Calculated properties

compound	system	functional	remark	result
periodic (001) heterostructure of alternating SrTiO₃ and CaTiO₃ perovskite layers	alternating 1 and 3 cation planes, zero stress	PBEsol	not checked against measurements	energy relative to 0.25 perovskite SrTiO3 + 0.75 perovskite CaTiO3 35.9 meV per formula unit
interstitial H in a stack of amorphous HfO2 between Ru(0001) electrodes	4.2 Å from the electrode's outer plane at interface 1, in the amorphous HfO2, 10.5×10¹³ per cm²	LAK	one site in one model; another charge is nearly as low	number of Bader electrons that the electrode gains from the defect 0.43; Bader charge of the H atom 0.59 e
gaseous ZnBr	name: zinc monobromide	binary-encounter-Bethe (BEB) theory on G0W0 levels//ωB97X-D3(BJ)	not checked against measurements	total electron-impact ionization cross section at 70 eV 7.90 Å²; total electron-impact ionization cross section at 100 eV 7.51 Å²; total electron-impact ionization cross section at 200 eV 5.99 Å²; total electron-impact ionization cross section at 500 eV 3.73 Å²; total electron-impact ionization cross section at 1000 eV 2.37 Å²
cubic GaP	defect pair of Si replacing Ga and a Ga vacancy, ground-state structure at each charge state q	DD-r2SCAN	not checked against measurements	relaxation volume (charge -1, Fermi level at the valence band top) -14.3 Å³; relaxation volume (charge -1, Fermi level at the conduction band bottom) -11.5 Å³; slope of the formation energy with tensile biaxial strain in the (001) plane (charge -1, Fermi level at the valence band top, minimum over orientations) 80 meV/%; slope of the formation energy with tensile biaxial strain in the (001) plane (charge -1, Fermi level at the valence band top, maximum over orientations) 107 meV/%; slope of the formation energy with tensile strain under uniaxial stress along [110] (charge -1, Fermi level at the valence band top, minimum over orientations) 13 meV/%; slope of the formation energy with tensile strain under uniaxial stress along [110] (charge -1, Fermi level at the valence band top, maximum over orientations) 75 meV/%